pristine molybdenum (110) substrate, surface Mo atom (bonded to 10 Mo, and to 2 C of the adsorbate; 0.1 Å above the adsorbate-free surface's top heavy atom; one of 3 alike) beside the adsorbed product of the step CoCp2 → Co(C5H5)* + C5H5*, surface coverage 0.89 nm⁻² | r2SCAN ΔSCF on r2SCAN+rVV10 geometries (remark: its lab check passed, but had no case like this; the product may have lower forms) | Mo 3d5/2 BE (vs. EF, one-point calibration to experiment) 227.83 eV | Mo 3d5/2 relative binding energy (substrate line set to zero) -0.06 eV | initial-state Mo 3d5/2 chemical shift referenced to the substrate signal 0.06 eV | final-state relaxation term in BE(Mo 3d5/2) − BE(substrate Mo 3d5/2) -0.12 eV